Simulation summary

| Compound | Symmetry | System | Functional | Electron band mass [m0] | lab value |
|---|---|---|---|---|---|
| ordered ZnSe0.5S0.5 | P-4m2, no. 115 | 3/3 SL | TM | 0.14 | - |
| CsBaSb | P63/mmc, no. 194 | - | r2SCAN meta-GGA | 0.30 | - |
| CdGeN2 | I-42d | - | DFT-LDA | 0.13 | - |
| Cu2InAlS2Se2 | P1, no. 1 | - | r2SCAN meta-GGA | 0.15 | - |
| Cs2LuScTe4 | R-3m, no. 166 | 2/2 SL | r2SCAN meta-GGA | 0.81 | - |
| Li3AgH4Se2S2 | P2 | 2 + 2 superlattice | optB88-vdW | 0.39 | - |
| alpha-cristobalite GeO2 | - | - | r2SCAN meta-GGA | 0.44 | - |
| MgZnC | P4/mmm, no. 123 | 2/2 SL | r2SCAN meta-GGA | 0.31 | - |
| RbCu2Cl2I | P21/m, no. 11 | - | GGA-PBEsol | 0.36 | - |
| B2AsP | P-4m2, no. 115 | 3/3 SL | DFT-LDA | 0.33 | - |
| zinc-blende BP | F-43m, no. 216 | - | MGGAC | 0.31 | electron mass 0.67 m_e (zincblende, 300 K) |
| Sc2InAlN4 | Pm, no. 6 | - | r2SCAN meta-GGA | 0.27 | - |
| BiInO3 | P63/mmc, no. 194 | - | mBJ | 0.51 | - |
| MgSnO3 | Cmcm, no. 63 | - | GGA-PBEsol | 0.24 | - |
| Cd2MgSe2Te | Imm2, no. 44 | - | EV93 | 0.16 | - |
| SrCaAg2AsP | P3m1 | 1 + 1 superlattice | HSEsol | 0.07 | - |